When HfRbCsCl2I4 (space group Cm, #8) is calculated with r²SCAN, the mean clamped-ion dielectric constant is 3.486 and the long-wavelength refractive index n∞ averaged over polarisation directions is 1.867.
When Ti3Ta3CN2 (space group P3m1, #156) is calculated with PET-OMAD-S (machine-learned potential), the C44 is 86.33 GPa, the ν_VRH is 0.290, the longitudinal acoustic velocity (polycrystalline average) is 5.674 km/s, the transverse acoustic velocity vT in polycrystalline form is 3.088 km/s and the elastic Debye temperature θD is 439.2 K.
When ordered Mg0.5Cd0.5Se0.75S0.25 (space group Pmm2, #25) is calculated with PBEsol, the compression modulus is 71 GPa.
We ran HSE06 on the Nb-Mn-Cd compound NbMn4Cd (space group F-43m, #216) and found that its computed band gap is 0.00 eV.